First-principles data

With r2SCAN, we obtain for neutral Al on the Ag site (AlAg) (site 1 of 3) in Au2Ag5Al (#55) (supercell of 32 atoms) a density of states within about 0.4 eV of the Fermi energy of 0.274 states/eV per atom.

With SevenNet-l3i5 (machine-learned potential), we obtain for CaPtZnAl2 (I4mm) a formation energy from the elements of -0.71 eV atom⁻¹.

Calculations on Bi at the Ge position (BiGe) in germanium diselenide (#122) (site fraction 1/16) with HSE06 yield a ΔE_sub of 1.34 eV.

With PBEsol, we obtain for the RuCo6(10-11) surface (#148) (film 12.4 angstroms in thickness) a surface energy σ of 3.02 J/m^2.

With PBEsol, we obtain for Ga2BP3 (#156) a c13 of 48.80 GPa, a c33 of 239.8 GPa, a c44 of 59.14 GPa, a ν_VRH of 0.233, an empirically estimated Vickers hardness of 9.834 GPa and a v_L (polycrystal) of 6.908 km/s.

With WC, we obtain for the Ca2ZnGa6(110) surface (#12) (film 5.0 angstroms in thickness) a vacuum work function of 2.43 eV.

With mBJ, we obtain for Zn at the Cd position (ZnCd) (next to 4 Te) in PbCd2STe2 (#156) (site fraction 1/8) a theoretical largest eigenvalue gap in the neighborhood of the Fermi level of 1.941 eV and a theoretical occupied-unoccupied gap of 1.941 eV.

With vdW-DF3-opt1, we obtain for the RuIrCuAl(110) surface (#99) (film 10.1 angstroms in thickness) a density of states within about 0.2 eV of the Fermi energy of 0.827 states/eV per atom.